amorphous InGaZnO4 with 6.9 OH per nm², Zn atom (bonded to 2 O of the surface) of the adsorbed product of the step O-H* + O-ZnEt* → (O)2Zn* + C2H6 (earlier: ZnEt2 binds at O-H and loses Et as C2H6), coverage 0.86 per nm² by r²SCAN ΔSCF on r²SCAN+rVV10 geometries (remark: not checked against measurements; one small patch, and a learned potential made the glass; the surface is metastable, as it has a lower form; the product may have lower forms) → core-level Zn 2p3/2 binding-energy shift (relative to Zn bonded to 2 C in gaseous ZnEt2) -0.75 eV, initial-state part of the Zn 2p3/2 shift (relative to Zn bonded to 2 C in gaseous ZnEt2) 0.12 eV, final-state (screening) part of the Zn 2p3/2 shift (relative to Zn bonded to 2 C in gaseous ZnEt2) -0.87 eV